Calculated properties

[r2SCAN] MgIn2Al [#119]: plasma frequency ωp = 9.24 eV, Fermi-surface rms average of vF = 13.7 ×10⁵ m/s, ρλ = 8.18 ×10⁻¹⁶ Ω m², minimum unscreened plasma frequency = 9.13 eV, largest principal value of ωp = 9.46 eV, ρ0λ along the best axis = 7.99 ×10⁻¹⁶ Ω m²
[r2SCAN] ErRh3Si2 [#191]: Er 5d orbital occupancy per atom = 2.0, EF-referenced center of mass of the occupied Er 5d partial DOS = -2.92 eV, Rh 4d orbital occupancy per atom = 8.4, EF-referenced center of mass of the occupied Rh 4d partial DOS = -3.25 eV, Si 3p orbital occupancy per atom = 2.7, EF-referenced center of mass of the occupied Si 3p partial DOS = -4.45 eV
[r2SCAN] testibiopalladite (PdSbTe): rigidity modulus = 35.7 GPa, E = 94.0 GPa, ν = 0.32, density = 8.18 g/cm3, bulk modulus (K) = 85.4 GPa, universal elastic anisotropy index = 0.18
[r²SCAN+rVV10] beta-cesium chloride: me* (DOS) = 0.41 m0, 300 K effective density of conduction-band states NC = 6.7e+18 per cm³, energy offset of the second conduction band from the first = 1.87 eV, hole effective mass mp* = 2.6 m0, effective hole mass for density of states calculations = 23 m0, VB effective density of states at 300 K = 2.8e+21 per cm³